DFT results

Formula & System & Method & Remark & Activation barrier (from the adsorbed state) [eV] & Transition-state energy (relative to the separated reactants) [eV] \\
\hline
SiOCH model surface of methylated a-SiO$_{2}$ (2.8 Si-CH$_{3}$/nm², 1.4 OH/nm²) & reaction O-H* + SiMe3(NHSiMe3) → O-SiMe3* + SiMe3(NH2) (SiMe3(NHSiMe3) = hexamethyldisilazane), in-plane cell area 1.45 nm² & r2SCAN+rVV10 & this method missed its lab check on barriers; one patch of a glass that a learned potential made; the slab may have a lower form & 0.82 & -0.16 \\